Simulation summary

wurtzite boron monophosphide, neutral B vacancy (V_B), B-rich case, periodic cell with 36 atoms; PET-OMat-S (machine-learned potential); energy of formation: 3.8 eV
Pd2Cu3 (space group C2/m), neutral Cu vacancy (site 2 of 2), 30-atom cell; r2SCAN meta-GGA; average outward displacement of the defect's nearest neighbors: -0.016 Å; maximum atomic displacement in the host lattice: 0.093 Å
cubic HgRh₄La (space group F4̄3m, cubic); PBEsol+SOC (remark: doubtful: it includes the strain energy of another functional's geometry); enthalpy of formation: -0.3 eV/atom
hexagonal Zn₅Pd (space group P6̄2m, hexagonal); DFT (PBEsol); volume per atom: 14 A^3/atom
InTiF5 (space group Imm2), (010) surface, 8.9 Å film; DFT (PBEsol); γ_surf: 0.0 J/m^2
hexagonal ZrHfSbAs (space group P6₃mc, hexagonal), Ta replacing Zr (Ta_Zr), 1 of 8 replaced; DFT (PBEsol); average DOS within approximately ±0.4 eV of the Fermi level: 0.287 states/eV per atom
hexagonal VNbCSn (space group P6̄m2, hexagonal), (112̄0)-oriented surface, slab thickness = 6.3 Å; SevenNet-l3i5 (machine-learned potential); γ_surf: 1.8 J/m^2
orthorhombic NiMg₂O₄ (space group Cmmm, orthorhombic); GW (G0W0@HSE06); calculated bandgap: 3.9 eV
trigonal Nb₁₀Ge₇ (space group P3̄1m, trigonal), neutral Nb vacancy (V_Nb) (site 2 of 3), Ge-rich case, periodic cell with 34 atoms; DFT-LDA (remark: doubtful: it includes the strain energy of another functional's geometry); energy of formation: 1.3 eV
cubic MgBa₂SeO₆ (space group Fm3̄m, cubic), (110)-oriented surface, slab thickness = 11.2 Å; r2SCAN meta-GGA; EA: 4.2 eV
monoclinic NbSeBr₃ (space group P2/c, monoclinic); PBEsol+DMFT; largest long-lived d-shell local moment in the paramagnetic state: 0.000 μ_B; largest instantaneous d-shell magnetic moment: 1.581 μ_B
hexagonal Rh₅Cr (space group P6̄2m, hexagonal), (101̄0)-oriented surface, slab thickness = 12.0 Å; optB88-vdW (remark: doubtful: it includes the strain energy of another functional's geometry); γ_surf: 2.9 J/m^2
rhombohedral GeTiSe₃ (space group R3̄, rhombohedral), 2D slab, 1-layer slab; DFT-LDA; total magnetic moment per atom: 0.0 μB/atom
hexagonal CuNi (space group P6₃/mmc, hexagonal), neutral Ni vacancy (V_Ni), supercell size: 36 atoms; r2SCAN+rVV10; near-E_F spin polarization: -46.27 %; maximum spin magnetic moment on a single atom: 0.514 μ_B
full-Heusler SnPd₂Ti; HSE06 hybrid DFT; average DOS within approximately ±0.4 eV of the Fermi level: 0.428 states/eV per atom
CaNi4Ge6 (space group I-42m), (100) surface, 9.4 Å film; HSE06 hybrid DFT; calculated bandgap: 0.0 eV
tetragonal TaGdNaKO₅ (space group P4/nmm, tetragonal); PBEsol+SOC (remark: doubtful); maximum spin magnetic moment on a single atom: 6.733 μ_B; magnitude of the largest atomic orbital magnetic moment: 0.017 μ_B
tetragonal Cr₂MoNbC₂ (space group P4mm, tetragonal); MACE-MPA-0 (machine-learned potential); softest optical mode frequency at q = 0 (negative if unstable): 138.6 cm-1
trigonal MnMg₂I₆ (space group P3̄1m, trigonal), 2D slab, 2-layer stack; r2SCAN meta-GGA; maximum spin magnetic moment on a single atom: 4.633 μ_B
tetragonal Zr₄CN (space group I4₁md, tetragonal), (110)-oriented surface, slab thickness = 5.4 Å; PET-OMat-S (machine-learned potential); γ_surf: 1.8 J/m^2
Ba2CuAgAs2 (space group Amm2); PET-MAD-S 1.6 (machine-learned potential); K_0: 40 GPa
Fe2CoB2 (space group P4/mbm); DFT (PBEsol); softest optical mode frequency at q = 0 (negative if unstable): 140.0 cm-1
orthorhombic CdPb₂S₃ (space group Immm, orthorhombic), (001)-oriented surface, slab thickness = 18.2 Å; r2SCAN meta-GGA; EA: 3.6 eV
scheelite-type barium tungsten oxide, Cu replacing W (Cu_W), 25% Cu substitution; r2SCAN meta-GGA; unit-cell parameter a: 5.613 Å; unit cell dimension c: 12.81 Å; avg. dopant–NN distance (4 neighbors): 1.795 Å; relative change in volume per atom: -0.134 %